Relaxed structures from a DFT study of interstitial H near the interface of Al2O3 on Al0.25Ga0.75N(0001)

They can include metastable forms and reference structures, such as a clean host or a free molecule. Learned potentials proposed many of the starting structures, and made any amorphous part.

A periodic cell (Al71Ga56H5N75O79, charge -1), relaxed in HSE06:
286
Lattice="11.4785 0 0 -0.4415 11.47 0 -0.3357 -0.4538 23.5157" pbc="T T T"
N 3.501 0.892 0.018
N 5.577 3.189 0.053
N 2.531 4.001 0.124
N 7.824 5.525 0.113
N 0.799 10.083 0.072
N 8.698 2.41 0.231
N 10.954 4.825 0.212
N 4.698 6.3 0.232
N 6.904 8.606 0.213
N 6.531 0.166 0.337
N 0.4 1.641 0.276
N 1.734 7.086 0.299
N 10.032 7.847 0.345
N 3.938 9.338 0.269
N 9.11 10.923 0.346
Al 5.179 1.466 0.731
Ga 2.198 2.179 0.743
Ga 10.49 2.986 0.697
Ga 7.353 3.731 0.693
Ga 4.319 4.468 0.776
Ga 1.229 5.262 0.829
Ga 9.557 6.009 0.836
Ga 6.528 6.776 0.806
Ga 2.557 10.634 0.762
Ga 10.955 11.323 0.831
Al 8.278 0.73 0.895
Al 3.477 7.585 0.862
Ga 0.347 8.349 0.86
Ga 8.659 9.098 0.907
Al 5.654 9.848 0.877
N 5.167 1.399 2.684
N 2.159 2.174 2.723
N 10.518 2.968 2.713
N 7.388 3.736 2.713
N 4.311 4.495 2.741
N 2.544 10.675 2.73
N 8.235 0.679 2.781
N 1.244 5.306 2.785
N 9.602 6.02 2.797
N 6.509 6.809 2.764
N 3.389 7.568 2.752
N 0.387 8.308 2.808
N 8.716 9.091 2.83
N 5.649 9.898 2.766
N 10.942 11.363 2.777
Al 6.498 0.19 3.346
Al 3.441 0.935 3.345
Ga 8.739 2.483 3.34
Ga 5.636 3.199 3.327
Ga 0.358 1.702 3.351
Ga 2.548 3.978 3.358
Ga 10.943 4.739 3.374
Ga 7.821 5.508 3.368
Ga 4.742 6.288 3.362
Al 1.675 7.047 3.387
Ga 10.061 7.809 3.393
Ga 6.944 8.586 3.415
Ga 3.859 9.373 3.354
Ga 0.804 10.115 3.407
Ga 9.155 10.89 3.402
N 6.515 0.181 5.251
N 3.402 0.896 5.266
N 0.311 1.72 5.321
N 8.779 2.477 5.318
N 5.638 3.215 5.291
N 2.541 3.977 5.313
N 10.924 4.707 5.348
N 7.804 5.547 5.328
N 4.787 6.316 5.323
N 1.661 7.038 5.288
N 10.031 7.841 5.348
N 3.835 9.389 5.309
N 6.983 8.566 5.37
N 0.824 10.126 5.355
N 9.168 10.839 5.359
Ga 8.283 0.685 5.923
Ga 5.171 1.431 5.904
Ga 2.092 2.191 5.946
Al 10.501 2.958 5.942
Ga 7.413 3.733 5.915
Ga 4.316 4.507 5.896
Ga 9.602 6.025 5.92
Al 6.525 6.808 5.915
Ga 3.424 7.584 5.921
Ga 0.343 8.328 5.942
Al 8.73 9.087 5.937
Ga 5.628 9.871 5.917
Al 2.548 10.632 5.93
Ga 11.386 -0.08 5.962
Ga 1.217 5.253 5.951
N 4.268 4.496 7.838
N 6.53 6.808 7.805
N 8.751 9.098 7.835
N 2.565 10.607 7.83
N -0.059 -0.052 7.923
N 8.282 0.705 7.887
N 5.157 1.446 7.857
N 2.056 2.227 7.927
N 10.497 2.904 7.859
N 7.435 3.7 7.873
N 1.249 5.226 7.932
N 9.616 6.011 7.866
N 3.431 7.624 7.876
N 0.346 8.315 7.892
N 5.582 9.877 7.867
Ga 5.625 3.236 8.439
Ga 4.756 6.298 8.416
Ga 6.958 8.619 8.44
Ga 6.499 0.193 8.501
Ga 3.393 0.922 8.51
Al 0.327 1.688 8.541
Al 8.747 2.449 8.456
Al 2.57 3.969 8.479
Ga 10.905 4.717 8.503
Ga 7.84 5.522 8.466
Ga 1.677 7.053 8.509
Ga 10.056 7.791 8.507
Al 3.855 9.38 8.471
Ga 0.807 10.094 8.537
Ga 9.193 10.886 8.498
N 8.773 2.47 10.339
N 4.768 6.276 10.337
N 5.6 3.269 10.375
N 2.651 3.979 10.389
N 7.809 5.535 10.415
N 6.936 8.699 10.374
N 3.854 9.415 10.367
N 9.214 10.88 10.445
N 6.458 0.207 10.462
N 3.364 0.89 10.479
N 0.3 1.678 10.492
N 10.873 4.696 10.474
N 1.694 7.028 10.482
N 10.062 7.756 10.454
N 0.851 10.04 10.501
Ga 7.401 3.715 10.913
Ga 1.233 5.198 10.887
Ga 5.119 1.512 11.025
Al 10.454 2.929 11.04
Al 4.381 4.559 10.986
Ga 6.504 6.865 10.958
Ga 3.496 7.598 10.968
Ga 8.746 9.104 11
Al 5.593 9.909 10.988
Ga 8.281 0.688 11.051
Ga 2.08 2.229 11.063
Ga 0.339 8.252 11.149
Al 2.552 10.6 11.11
Ga -0.061 -0.189 11.182
Ga 9.537 6.007 11.173
H 8.319 0.709 12.588
O 7.324 3.357 12.742
O 1.157 4.985 12.712
O 6.609 7.346 12.721
O 5.336 9.913 12.728
O 4.727 2.015 12.841
O 4.734 4.756 12.752
O 3.894 7.488 12.765
O 9.074 8.95 12.818
O 10.395 2.969 12.862
O 2.591 10.784 12.906
O 1.871 2.423 12.976
O 9.005 6.102 13.004
O 0.239 7.861 13.046
O -0.239 10.705 12.979
Al 5.682 3.369 13.628
Al 8.168 7.637 13.559
Al 8.743 2.839 13.745
Al 0.5 3.563 13.663
Al 5.337 8.298 13.694
Al 4.005 6.048 13.787
Al 0.834 6.358 13.788
Al 4.164 10.734 13.836
Al 3.31 2.151 13.981
Al 10.577 9.178 13.951
Al 1.132 11.144 14.187
O 8.678 1.261 14.602
O -0.369 5.319 14.574
O 2.422 6.17 14.625
O 6.976 8.559 14.745
O 5.535 0.403 14.817
O 4.148 3.503 14.844
Al 9.334 5.693 14.802
O 5.113 6.782 14.907
O 4.256 9.305 14.864
O 3.093 0.682 14.995
O 0.428 0.797 15.03
O 9.017 3.942 15.043
O 9.611 7.597 14.974
O 6.696 2.898 15.073
O 0.744 9.641 15.121
O 9.478 10.189 15.107
Al 10.161 0.443 15.243
Al 7.043 1.072 15.434
O 0.869 3.342 15.382
O 7.521 5.843 15.515
Al 8.015 9.534 15.84
Al 6.522 7.234 16.005
Al 7.5 4.128 16.176
Al -0.104 4.733 16.321
Al 4.51 0.755 16.367
Al 2.366 6.36 16.395
O 7.265 10.996 16.396
Al 0.553 1.913 16.54
Al 4.332 3.852 16.581
Al 4.037 9.03 16.555
O 10.299 1.3 16.744
O 2.523 8.106 16.712
O 9.749 5.688 16.789
O 0.738 6.169 16.795
Al 0.988 9.103 16.776
Al 9.661 7.466 16.907
O 6.16 1.324 17.033
O 7.993 8.15 16.957
O 3.83 2.262 17.17
O 5.918 4.407 17.201
O 5.317 7.948 17.216
O 3.26 5.119 17.262
O 10.804 8.782 17.296
O 3.951 10.657 17.297
O -0.176 3.394 17.525
O 8.492 3.701 17.66
Al 7.176 0.277 17.928
O 1.478 1.258 17.94
Al 9.625 2.385 17.945
O 1.559 9.788 18.367
Al 9.075 5.252 18.546
O 8.509 1.093 18.621
Al 3.372 2.257 18.887
O 9.725 7.133 18.85
Al 5.06 7.586 18.939
Al 5.897 4.565 19.016
Al 10.256 9.177 18.984
Al 1.5 -0.091 19.085
O 5.892 10.72 19.092
O 2.152 3.577 19.182
Al 2.914 5.234 19.239
O 8.659 9.987 19.187
Al 4.074 10.562 19.215
O -0.649 10.894 19.204
Al 0.29 3.39 19.323
O 4.638 5.917 19.266
O 1.669 6.56 19.34
O 3.728 8.725 19.257
O 10.661 4.861 19.378
O 3.402 0.527 19.468
O 10.568 2.07 19.469
O 7.491 5.207 19.51
Al 1.925 8.358 19.534
Al 9.843 0.388 19.577
O 4.878 3.176 19.553
Al -0.209 6.541 19.73
O 6.456 8.042 19.827
Al 7.093 9.624 19.752
O 0.105 8.411 19.974
O 1.587 -0.352 21.015
O 0.61 3.64 21.162
O 3.056 5.058 21.165
O 3.973 10.527 21.191
O 9.247 0.452 21.258
O 6.863 2.1 21.299
O 3.433 2.213 21.407
O 8.847 3.969 21.433
O 5.781 4.724 21.442
O 2.037 8.582 21.352
Al 3.179 0.383 21.543
Al 5.328 2.867 21.452
Al 7.547 5.133 21.492
O 10.774 6.217 21.465
O 7.204 9.684 21.521
O 7.984 6.894 21.621
O 4.799 7.566 21.619
O 10.008 9.169 21.642
Al 0.455 9.514 21.627
Al 2.267 3.572 21.749
Al 8.543 2.135 21.826
Al 10.554 4.287 21.831
Al 6.592 8.018 21.779
Al 4.453 5.826 21.883
Al 3.65 8.928 21.915
Al 9.627 7.42 22.027
Al 8.734 10.375 22.038
H 10.258 2.427 22.136
H 6.245 -0.304 22.829
H 0.007 1.203 22.774
H 1.356 6.641 22.796

A periodic cell (Al71Ga56H5N75O79, charge -1), relaxed in HSE06:
286
Lattice="11.4785 0 0 -0.4415 11.47 0 -0.3357 -0.4538 23.5157" pbc="T T T"
N 3.476 0.878 0.018
N 5.561 3.174 0.055
N 2.525 3.992 0.127
N 10.95 4.75 0.144
N 7.819 5.478 0.107
N 0.79 10.072 0.058
N 0.346 1.659 0.207
N 8.694 2.358 0.177
N 4.712 6.282 0.196
N 6.89 8.603 0.216
N 6.513 0.151 0.34
N 1.727 7.061 0.297
N 10.031 7.819 0.329
N 3.928 9.323 0.265
N 9.108 10.893 0.33
Al 5.159 1.452 0.727
Ga 2.168 2.173 0.718
Ga 10.455 2.979 0.739
Ga 7.337 3.7 0.69
Ga 4.312 4.462 0.765
Ga 1.204 5.234 0.807
Ga 9.571 5.971 0.786
Ga 6.531 6.761 0.78
Al 3.474 7.557 0.836
Ga 0.338 8.33 0.839
Ga 2.543 10.615 0.754
Ga 10.946 11.316 0.801
Al 8.27 0.684 0.89
Ga 8.661 9.062 0.885
Al 5.64 9.832 0.881
N 5.155 1.387 2.682
N 2.139 2.161 2.704
N 10.499 2.951 2.711
N 7.384 3.711 2.702
N 4.303 4.485 2.733
N 6.509 6.791 2.746
N 3.387 7.55 2.735
N 2.535 10.661 2.725
N 8.228 0.662 2.773
N 1.228 5.289 2.771
N 9.601 5.999 2.77
N 0.381 8.297 2.796
N 8.713 9.075 2.816
N 5.639 9.884 2.768
N 10.936 11.358 2.753
Al 6.486 0.176 3.342
Al 3.427 0.923 3.334
Ga 0.35 1.686 3.348
Ga 8.722 2.46 3.349
Ga 5.625 3.187 3.319
Ga 2.537 3.967 3.343
Ga 7.822 5.493 3.349
Ga 3.848 9.356 3.345
Ga 10.934 4.731 3.371
Ga 4.741 6.277 3.351
Al 1.668 7.034 3.368
Ga 10.056 7.79 3.372
Ga 6.942 8.57 3.401
Ga 0.794 10.103 3.393
Ga 9.153 10.871 3.388
N 6.51 0.175 5.248
N 3.394 0.892 5.258
N 0.304 1.715 5.316
N 8.773 2.468 5.318
N 5.634 3.209 5.285
N 2.536 3.97 5.303
N 10.918 4.698 5.344
N 7.801 5.538 5.315
N 4.785 6.31 5.316
N 1.657 7.03 5.276
N 10.027 7.831 5.335
N 3.827 9.381 5.303
N 0.816 10.121 5.346
N 9.164 10.832 5.349
N 6.979 8.558 5.36
Ga 8.278 0.674 5.921
Ga 5.165 1.426 5.899
Ga 2.087 2.187 5.943
Al 10.495 2.951 5.943
Ga 7.407 3.728 5.913
Ga 4.311 4.502 5.889
Ga 1.213 5.247 5.943
Ga 9.596 6.019 5.914
Al 6.523 6.801 5.906
Ga 3.419 7.577 5.913
Ga 0.338 8.321 5.93
Al 8.727 9.079 5.926
Ga 5.622 9.863 5.908
Al 2.541 10.627 5.922
Ga 11.381 -0.086 5.958
N 4.265 4.497 7.836
N 6.529 6.807 7.799
N 8.749 9.098 7.828
N 2.562 10.609 7.827
N -0.061 -0.05 7.922
N 8.28 0.705 7.885
N 5.153 1.447 7.855
N 2.053 2.228 7.927
N 10.494 2.904 7.861
N 7.433 3.7 7.872
N 1.247 5.226 7.927
N 9.614 6.011 7.863
N 3.428 7.623 7.871
N 0.344 8.315 7.885
N 5.58 9.877 7.861
Ga 5.623 3.237 8.438
Ga 4.755 6.299 8.414
Ga 6.957 8.62 8.434
Ga 6.495 0.193 8.498
Ga 3.39 0.924 8.511
Al 0.326 1.691 8.543
Al 8.745 2.449 8.458
Al 2.568 3.971 8.479
Ga 10.903 4.718 8.502
Ga 7.838 5.524 8.464
Ga 1.675 7.053 8.504
Ga 10.054 7.792 8.501
Al 3.852 9.38 8.466
Ga 0.805 10.095 8.534
Ga 9.191 10.886 8.496
N 8.775 2.475 10.345
N 4.769 6.284 10.336
N 5.602 3.277 10.377
N 2.651 3.986 10.393
N 7.809 5.543 10.417
N 6.937 8.707 10.371
N 3.852 9.421 10.365
N 9.215 10.889 10.444
N 6.457 0.214 10.461
N 3.365 0.899 10.484
N 0.302 1.689 10.499
N 10.874 4.704 10.477
N 1.694 7.034 10.48
N 10.061 7.764 10.451
N 0.85 10.049 10.502
Ga 7.404 3.722 10.916
Ga 1.232 5.207 10.893
Ga 5.121 1.522 11.03
Al 10.456 2.939 11.047
Al 4.383 4.568 10.989
Ga 6.505 6.876 10.961
Ga 3.495 7.604 10.97
Ga 8.748 9.113 10.998
Al 5.591 9.916 10.988
Ga 8.279 0.691 11.056
Ga 2.083 2.239 11.075
Ga 0.339 8.259 11.145
Al 2.552 10.607 11.112
Ga -0.06 -0.177 11.181
Ga 9.537 6.017 11.173
H 8.308 0.707 12.595
O 1.159 5.006 12.723
O 6.615 7.372 12.721
O 5.331 9.926 12.728
O 4.741 2.04 12.849
O 7.339 3.38 12.75
O 4.737 4.771 12.756
O 3.888 7.495 12.771
O 9.086 8.972 12.818
O 10.404 2.994 12.873
O 2.594 10.797 12.907
O 1.881 2.449 13
O 9.007 6.124 13.008
O 0.245 7.884 13.046
O -0.236 10.748 12.988
Al 5.699 3.397 13.639
Al 8.173 7.665 13.56
Al 0.505 3.587 13.68
Al 5.334 8.314 13.697
Al 8.754 2.873 13.764
Al 4.005 6.057 13.798
Al 0.846 6.386 13.795
Al 4.167 10.758 13.843
Al 3.334 2.181 13.993
Al 10.589 9.211 13.95
Al 1.146 11.17 14.19
O 8.705 1.293 14.613
O -0.361 5.362 14.594
O 2.425 6.178 14.65
O 5.566 0.421 14.815
Al 9.338 5.722 14.801
O 6.983 8.583 14.752
O 4.178 3.534 14.865
O 5.127 6.796 14.901
O 4.259 9.325 14.869
O 3.124 0.694 14.984
O 9.607 7.615 14.983
O 0.457 0.812 15.078
O 6.721 2.934 15.085
O 9.04 3.973 15.063
O 0.748 9.658 15.107
O 9.487 10.217 15.111
Al 10.182 0.47 15.266
Al 7.067 1.101 15.437
O 0.839 3.367 15.412
O 7.533 5.865 15.535
Al 8.024 9.561 15.846
Al 6.526 7.256 16.007
Al 7.518 4.157 16.211
Al -0.116 4.76 16.34
Al 4.539 0.776 16.362
Al 2.372 6.365 16.427
O 7.294 11.033 16.413
Al 0.559 1.955 16.578
Al 4.385 3.872 16.618
Al 4.036 9.052 16.563
O 2.521 8.121 16.708
O 10.314 1.338 16.769
O 9.757 5.713 16.827
O 0.747 6.171 16.84
Al 0.99 9.129 16.764
Al 9.663 7.491 16.913
O 6.18 1.363 17.029
O 8 8.183 16.972
O 3.835 2.277 17.148
O 5.313 7.953 17.206
O 5.959 4.428 17.271
O 3.289 5.129 17.289
O 10.804 8.808 17.282
O 3.978 10.687 17.291
O -0.189 3.457 17.588
O 8.518 3.726 17.681
Al 7.184 0.318 17.937
O 1.527 1.338 17.99
Al 9.633 2.409 17.981
O 1.589 9.845 18.318
Al 9.098 5.276 18.582
O 8.507 1.128 18.663
Al 3.266 2.249 18.83
O 9.767 7.153 18.868
Al 5.063 7.605 18.932
Al 10.263 9.212 18.975
Al 1.513 -0.077 19.093
Al 5.921 4.569 19.126
O 5.899 10.762 19.09
O -0.641 10.932 19.149
O 2.106 3.611 19.225
O 3.744 8.763 19.223
O 8.669 10.031 19.22
Al 4.09 10.596 19.22
Al 2.946 5.234 19.257
O 4.666 5.94 19.316
O 1.731 6.598 19.308
Al 0.27 3.4 19.388
O 3.395 0.537 19.475
O 10.599 2.054 19.477
O 4.793 3.202 19.54
Al 1.964 8.406 19.501
Al 9.857 0.4 19.583
O 10.619 4.885 19.566
O 7.574 5.162 19.589
Al -0.118 6.624 19.71
O 6.447 8.093 19.798
Al 7.089 9.662 19.753
O 0.159 8.492 19.895
O 1.57 -0.364 21.006
O 0.521 3.574 21.238
O 3.067 5.036 21.173
O 3.965 10.524 21.191
O 9.296 0.476 21.3
O 6.621 1.836 21.27
O 2.047 8.584 21.328
O 3.376 2.204 21.427
Al 5.22 2.831 21.426
O 8.891 3.549 21.414
O 5.844 4.656 21.394
Al 3.161 0.371 21.543
O -0.366 6.442 21.462
O 7.179 9.739 21.519
Al 7.713 5.071 21.56
O 7.906 6.97 21.587
O 4.795 7.564 21.604
O 10.01 9.129 21.604
Al 0.447 9.469 21.605
Al 10.496 4.514 21.708
Al 8.261 1.937 21.778
Al 2.217 3.572 21.753
Al 4.507 5.797 21.837
Al 6.565 8.06 21.771
Al 3.646 8.921 21.915
Al 9.626 7.302 21.992
Al 8.755 10.334 22.021
H 9.278 5.546 22.09
H -0.002 1.188 22.703
H 6.218 -0.317 22.831
H 1.306 6.621 22.794
